When NbVO$_{5}$ (Cc, No. 9) (uniaxially strained by +3% along [010], zero transverse strain) is calculated with r2SCAN, the mean electron effective mass is 1.92 electron masses.
When SrCu$_{2}$O$_{2}$ (I4$_{1}$/amd, No. 141) (uniaxial strain ε = +0.75% along [110]) is calculated with HSE06, the mean electron effective mass is 0.36 electron masses.
When Ge$_{2}$H$_{4}$O$_{2}$SSe (Pc, No. 7) (under an applied pressure of 3 GPa) is calculated with HSE06+D3, the mean electron effective mass is 0.64 electron masses.
When N (nitrogen) (P4$_{2}$/mnm, No. 136) is calculated with vdW-DF3-opt1, the mean electron effective mass is 1.24 electron masses.
When dolomite CaMgC2O6 (R-3) (+1.6% uniaxial strain along [11-20]) is calculated with optB88-vdW, the mean electron effective mass is 2.11 electron masses.
We ran GLLB-SC on GeSi5 (P-3m1) and found that its mean electron effective mass is 0.28 electron masses.
When Sb$_{4}$TeSe$_{3}$Br$_{4}$ (P3m1, No. 156) is calculated with r2SCAN+D3(BJ), the mean electron effective mass is 0.31 electron masses.
We ran HSE06 on SrO$_{2}$ (strontium peroxide) (I4/mmm, No. 139) (under an applied pressure of 6 GPa) and found that its mean electron effective mass is 0.57 electron masses.
We ran GLLB-SC on CS$_{2}$ (carbon disulfide) (Pbcn, No. 60) (remark: doubtful) and found that its mean electron effective mass is 2.00 electron masses.
We ran HSE06 on CaMgTi$_{4}$O$_{10}$ (Amm2, No. 38) (uniaxial strain ε = -1% along [001]) (remark: doubtful) and found that its mean electron effective mass is 1.25 electron masses.
We ran PBEsol on La$_{4}$SeS$_{3}$O$_{4}$ (Cm, No. 8) and found that its mean electron effective mass is 0.51 electron masses.
When Cs2NaScCl6 double perovskite (Fm-3m) (+2% biaxial strain in the (001) plane) is calculated with mBEEF (remark: doubtful: the result may have an error that comes from the set-up or the analysis), the mean electron effective mass is 4.27 electron masses.
When HfSn$_{2}$SSe$_{5}$ (P3m1, No. 156) (uniaxial strain ε = -1.5% along [1$\bar{1}$00]) is calculated with TASK, the mean electron effective mass is 0.43 electron masses.
We ran rev-vdW-DF2 on Mo$_{3}$S$_{4}$Se$_{2}$ (Cm, No. 8) (+3% (001) biaxial strain) (remark: doubtful) and found that its mean electron effective mass is 0.72 electron masses.
We ran SG4 on Na2AgTlF6 (R3) (at 2.5 GPa) and found that its mean electron effective mass is 0.58 electron masses.
When Sr2MoO5 (C2) is calculated with r2SCAN (remark: doubtful), the mean electron effective mass is 6.33 electron masses.
We ran WC on YTaN$_{2}$O (P4mm, No. 99) (under an applied pressure of 10 GPa) and found that its mean electron effective mass is 0.20 electron masses.
We ran HSE06 on RbLiMoO$_{4}$ (rubidium lithium molybdate) (P31c, No. 159) (-0.5% (0001) biaxial strain) (remark: doubtful) and found that its mean electron effective mass is 3.96 electron masses.
When C$_{17}$H$_{22}$B$_{10}$ (P$\bar{1}$, No. 2) is calculated with HSE06+D3(BJ) (remark: doubtful: the cell isn't fully relaxed), the mean electron effective mass is 5.38 electron masses.
We ran vdW-DF-cx on MgSc2HfO6 (P-6m2) and found that its mean electron effective mass is 0.66 electron masses.
We ran PBEsol on CdGa$_{2}$O$_{4}$ (cadmium gallate) (P$\bar{4}$2m, No. 111) and found that its mean electron effective mass is 0.23 electron masses.
We ran WC on Pb$_{2}$Lu$_{2}$O$_{5}$ (P4/mmm, No. 123) (cell parameters taken from Ba$_{2}$Lu$_{2}$O$_{5}$) and found that its mean electron effective mass is 0.25 electron masses.
When ZnAl$_{4}$Sb$_{4}$S (R3m, No. 160) (cell parameters taken from ZnAl$_{4}$As$_{4}$S) is calculated with MVS (remark: doubtful), the mean electron effective mass is 0.28 electron masses.
When Y3GaO6 (Cmc21) (+2.4% uniaxial strain along [100]) is calculated with PBEsol, the mean electron effective mass is 0.46 electron masses.
We ran PBEsol on Sc$_{2}$Ga$_{2}$SnO$_{8}$ (C2/m, No. 12) and found that its mean electron effective mass is 0.39 electron masses.
When CsAu (cesium auride) (Pm$\bar{3}$m, No. 221) (under an applied pressure of 2 GPa) is calculated with PBEsol, the mean electron effective mass is 0.18 electron masses.
We ran r2SCAN on BiInO$_{3}$ (bismuth indate) (Pna2$_{1}$, No. 33) (uniaxially strained by +1.6% along [010], zero transverse strain) (remark: doubtful) and found that its mean electron effective mass is 0.93 electron masses.
We ran r2SCAN+D3(BJ) on WSSe (P3m1, No. 156) (-0.75% (0001) biaxial strain) and found that its mean electron effective mass is 0.42 electron masses.
When Hg$_{4}$P$_{6}$N$_{12}$O (I$\bar{4}$3m, No. 217) is calculated with PBEsol, the mean electron effective mass is 0.76 electron masses.
We ran HSEsol on Rb2SBr4 (I4/mmm) and found that its mean electron effective mass is 0.62 electron masses.
We ran HSE06 on cubic perovskite rubidium tantalate (cell parameters taken from KTaO$_{3}$) and found that its mean electron effective mass is 0.40 electron masses.
We ran r2SCAN+rVV10 on CS$_{14}$ (R$\bar{3}$m, No. 166) (under an applied pressure of 1 GPa) and found that its mean electron effective mass is 0.56 electron masses.